We ran HSE on Lu2YAlO6 (R-3) (on the lattice of La2YAlO6) and found that its calculated minimum direct band gap is 5.309 eV.
When AlAsGa3Sb3 (Pmm2) is calculated with HSE, the calculated minimum direct band gap is 0.948 eV.